First-principles data

ωB97X-D3(BJ) run on gaseous Te2⁻, doublet, anion of: ditellurium finished: Hirshfeld atomic charge of each Te = -0.50 e, Hirshfeld spin density on each tellurium atom = 0.50